Calculated properties

α-quartz SiO<sub>2</sub>(10-10) with a vicinal silanol density of 7.6 nm⁻², etch step (*O)3Si(OH) + HF(g) + H2O(g) → (*O)3SiF + H2O(g) + H2O(g) (HF replacing OH, with H2O as the proton's relay), supercell cross-section 1.31 nm² by transition-state theory on HSE06-D3(BJ)//r2SCAN+rVV10 with a CCSD(T) cluster correction (remark: r2SCAN+rVV10 missed its lab check on barriers; the saddle may be that of another motion; this method's largest rise lies between other states) => log10 of the rate constant of crossing the barrier in s⁻¹ (from the adsorbed state, 25 °C) -7.6, log10 of the rate constant of crossing the barrier in s⁻¹ (from the adsorbed state, 250 °C) 1.4, log10 of the rate constant of crossing the barrier in s⁻¹ (from the adsorbed state, 600 °C) 6.2